{"compound": "H-covered Si(001)-2×1, strained by +3.0% in its plane", "system": "reaction GeH4(g) + H* → GeH3* + H2(g) (exchange with a surface group; the two bonds swap partners) at a surface Si atom, 2.51 nm² cell", "method": "transition-state theory on RPBE//r2SCAN+rVV10", "remark": "not checked against measurements; a lower path may exist", "log10(rate/s⁻¹) per free site from the gas at 1 Torr, 400 °C": -16.2, "log10(rate/s⁻¹) per free site from the gas at 1 Torr, 600 °C": -11.5, "log10(rate/s⁻¹) per free site from the gas at 1 Torr, 800 °C": -8.5, "log10(rate/s⁻¹) per free site from the gas at 1 Torr, 1000 °C": -6.5}
{"compound": "(0001) surface of β-Si3N4 covered by 6.0 NH2 and 6.0 NH per nm²", "system": "reaction N-AlEt2* + NH3 → N-AlEt(NH2)* + C2H6 (co-reactant's ligand exchange; following N-H* + AlEt3 → N-AlEt2* + C2H6; the grafted Al is bonded to one N and two NH2 of the surface), cell cross-section 1.50 nm² parallel to the surface", "method": "transition-state theory on RPBE//r2SCAN+rVV10", "remark": "r2SCAN+rVV10 missed its lab check on barriers; a higher saddle may lie on the way; a lower path may exist", "log10(rate/s⁻¹) per free site from the gas at 1 Torr, 100 °C": -21.6, "log10(rate/s⁻¹) per free site from the gas at 1 Torr, 200 °C": -16.6, "log10(rate/s⁻¹) per free site from the gas at 1 Torr, 300 °C": -13.3, "log10(rate/s⁻¹) per free site from the gas at 1 Torr, 400 °C": -10.9}
{"compound": "OH-functionalized amorphous SiO2 (4.1 groups/nm²)", "system": "reaction O-H* + SiH2Me2 → O-SiHMe2* + H2 (first ligand exchange), calculated in a cell of 1.45 square nanometers", "method": "transition-state theory on HSE06-D3(BJ)//r2SCAN+rVV10 with a ωB97M-V cluster correction", "remark": "r2SCAN+rVV10 missed its lab check on barriers; one patch of a glass that a learned potential made", "log10(r/s⁻¹) per free site from the gas at 1 Torr and 100 °C": -12.9, "log10(r/s⁻¹) per free site from the gas at 1 Torr and 200 °C": -9.9, "log10(r/s⁻¹) per free site from the gas at 1 Torr and 300 °C": -7.9, "log10(r/s⁻¹) per free site from the gas at 1 Torr and 400 °C": -6.5, "base-10 logarithm of the forward reaction rate constant (s⁻¹) from the adsorbed complex at 100 °C": -10.6, "base-10 logarithm of the forward reaction rate constant (s⁻¹) from the adsorbed complex at 200 °C": -5.8}
{"compound": "hydroxylated anatase TiO2(001), with 4.7 terminal OH per nm²", "system": "etch step HF(g) → F (on 1 Ti) + H (on 1 O) (HF splitting its H-F bond, starting over Ti and O), 1.28 nm² cell", "method": "transition-state theory on HSE06-D3(BJ)//r2SCAN+rVV10", "remark": "not checked against measurements", "log10(rate/s⁻¹) per free site, from the gas at 1 Torr and 250 °C": 4.6, "log10(rate/s⁻¹) per free site, from the gas at 1 Torr and 600 °C": 4.0, "log10 of the surface reaction rate constant in s⁻¹ at 25 °C, from the adsorbed state": 10.4, "log10 of the surface reaction rate constant in s⁻¹ at 250 °C, from the adsorbed state": 11.1, "log10 of the surface reaction rate constant in s⁻¹ at 600 °C, from the adsorbed state": 11.5}
{"compound": "Si0.5Ge0.5(100)-(2×1), with one H on each dimer atom", "system": "etch step (*Ge)(*Si)Si(OH)2 + H2O(g) → (*Ge)Si(OH)3 + *SiH (H2O breaking the Si-Si back bond; once the site has reacted with 1 H2O), at the Si that starts bonded to O at 1.64, O at 1.65, Si at 2.36 and Ge at 2.41 Å, whose 2.36 Å bond breaks, 1.22 nm² cell", "method": "transition-state theory on HSE06-D3(BJ)//r2SCAN+rVV10 with a ωB97M-V cluster correction", "remark": "r2SCAN+rVV10 missed its lab check on barriers; one random arrangement of the alloy", "log10(r/s⁻¹) for barrier crossing per vacant site from the gas at 1 Torr and 25 °C": -13.6, "log10(r/s⁻¹) for barrier crossing per vacant site from the gas at 1 Torr and 250 °C": -7.0, "log10(r/s⁻¹) for barrier crossing per vacant site from the gas at 1 Torr and 600 °C": -3.4, "log10 k (k in s⁻¹, reaction from the adsorbed state, 25 °C)": -9.8, "log10 k (k in s⁻¹, reaction from the adsorbed state, 250 °C)": -0.5, "log10 k (k in s⁻¹, reaction from the adsorbed state, 600 °C)": 4.4}
{"compound": "4H-SiC(11-20):H", "system": "reaction SiH2(g) + H* → SiH3* (insertion in a surface bond) at a surface Si atom, cell cross-section 1.07 nm² parallel to the surface", "method": "transition-state theory on ωB97M-V//r2SCAN+rVV10 with a CCSD(T) cluster correction", "remark": "not checked against measurements; a structure isn't fully relaxed", "log10(rate/s⁻¹) per free site from the gas at 1 Torr, 1100 °C": 4.6, "log10(rate/s⁻¹) per free site from the gas at 1 Torr, 1350 °C": 4.4, "log10(rate/s⁻¹) per free site from the gas at 1 Torr, 1600 °C": 4.2}
{"compound": "fluorinated α-Al2O3(0001), with 15.3 bridging F per nm²", "system": "etch step *AlF3 + HCl(g) → *AlF3-Cl + H (on 1 O) (HCl splitting its H-Cl bond), simulation cell with a 1.37 nm² cross-section parallel to the surface", "method": "transition-state theory on RPBE//r2SCAN+rVV10", "remark": "not checked against measurements; a lower path may exist; a surface atom is also pulled from its site", "log10(rate/s⁻¹) per free site, from the gas at 1 Torr and 25 °C": -83.0, "log10(rate/s⁻¹) per free site, from the gas at 1 Torr and 250 °C": -46.1, "log10(rate/s⁻¹) per free site, from the gas at 1 Torr and 600 °C": -26.5}
{"compound": "unmodified (001) face of monoclinic-phase WO3", "system": "etch step NF3(g) → 2 F (each on 1 W) + NF (on 1 O) (NF3 breaking its N-F bond), simulation cell with a 1.08 nm² cross-section parallel to the surface", "method": "transition-state theory on rev-vdW-DF2//r2SCAN+rVV10", "remark": "not checked against measurements", "log10(rate/s⁻¹) per free site, from the gas at 1 Torr and 25 °C": -5.0, "log10(rate/s⁻¹) per free site, from the gas at 1 Torr and 250 °C": -2.4, "log10(rate/s⁻¹) per free site, from the gas at 1 Torr and 600 °C": -0.7, "log10 of the surface reaction rate constant in s⁻¹ at 25 °C, from the adsorbed state": 2.1, "log10 of the surface reaction rate constant in s⁻¹ at 250 °C, from the adsorbed state": 6.5, "log10 of the surface reaction rate constant in s⁻¹ at 600 °C, from the adsorbed state": 8.8}
{"compound": "otherwise Cl-saturated Ge(001)(2×1)", "system": "reaction SiH2Cl2(g) → SiH2Cl* + Cl* (dissociative adsorption) at the two atoms of one dimer (bare Ge and bare Ge), cell cross-section 2.56 nm² parallel to the surface", "method": "transition-state theory on r2SCAN+rVV10", "remark": "this method missed its lab check on barriers", "log10(rate/s⁻¹) per free site from the gas at 1 Torr, 300 °C": 1.3, "log10(rate/s⁻¹) per free site from the gas at 1 Torr, 400 °C": 1.2, "log10(rate/s⁻¹) per free site from the gas at 1 Torr, 500 °C": 1.2, "log10 of the surface reaction rate constant in s⁻¹, starting from the adsorbed state, at 300 °C": 6.8, "log10 of the surface reaction rate constant in s⁻¹, starting from the adsorbed state, at 400 °C": 7.6, "log10 of the surface reaction rate constant in s⁻¹, starting from the adsorbed state, at 500 °C": 8.2}
{"compound": "monolayer h-BN", "system": "etch step ClF3(g) → ClF2 (near the surface, with no covalent bond to it) + F (on 1 B), where the ClF2 is held as an anion (ClF3 breaking its Cl-F bond), 1.35 nm² cell", "method": "transition-state theory on HSE06-D3(BJ)//r2SCAN+rVV10", "remark": "not checked against measurements; a spin crossing wasn't calculated", "log10(r/s⁻¹) for barrier crossing per vacant site from the gas at 1 Torr and 25 °C": -14.2, "log10(r/s⁻¹) for barrier crossing per vacant site from the gas at 1 Torr and 250 °C": -7.1, "log10(r/s⁻¹) for barrier crossing per vacant site from the gas at 1 Torr and 600 °C": -3.2, "log10 k (k in s⁻¹, reaction from the adsorbed state, 25 °C)": -6.2, "log10 k (k in s⁻¹, reaction from the adsorbed state, 250 °C)": 2.1}
{"compound": "β-ZrF4(100) with one added ZrF4 unit", "system": "ligand transfer F* + HCl → Cl* + HF, which hands Cl to the added Zr atom (originally bonded to 6 F), 1.54 nm² cell", "method": "transition-state theory on ωB97M-V//r2SCAN+rVV10", "remark": "r2SCAN+rVV10 missed its lab check on barriers; the products lie above the transition state; the saddle may be that of another motion", "log10(rate/s⁻¹) per free site, from the gas at 1 Torr and 150 °C": 3.8, "log10(rate/s⁻¹) per free site, from the gas at 1 Torr and 250 °C": 3.4, "log10(rate/s⁻¹) per free site, from the gas at 1 Torr and 350 °C": 3.1, "log10 of the surface reaction rate constant in s⁻¹ at 150 °C, from the adsorbed state": 9.4, "log10 of the surface reaction rate constant in s⁻¹ at 250 °C, from the adsorbed state": 10.0, "log10 of the surface reaction rate constant in s⁻¹ at 350 °C, from the adsorbed state": 10.4}
{"compound": "bare GaAs(110)", "system": "reaction HfCl4 → HfCl3* + Cl* (dissociative adsorption), 1.35 nm² cell", "method": "transition-state theory on RPBE//r2SCAN+rVV10", "remark": "r2SCAN+rVV10 missed its lab check on barriers", "log10(rate/s⁻¹) per free site from the gas at 1 Torr, 300 °C": -4.6, "log10(rate/s⁻¹) per free site from the gas at 1 Torr, 400 °C": -3.8}